Computed values

r2SCAN ΔSCF on r2SCAN+rVV10 geometries gives a C atom (in C4H8O; bonded to 2 H and 2 C; one of 2 alike) of reacted butanal (turned into C5H11O (with CH3 from the slab, on Si)) on α-cristobalite SiO2 (101) with a trimethylsiloxy grafting density of 2.4 nm⁻² and a surface OH density of 2.4 nm⁻² (coverage 0.61 per nm²) (remark: its lab check passed, but had no case like this; one of several forms of this termination; other products may be lower) a C 1s core ionization energy (relative to the vacuum level of the surface with no adsorbate, calibrated using one experimental peak) of 289.67 eV.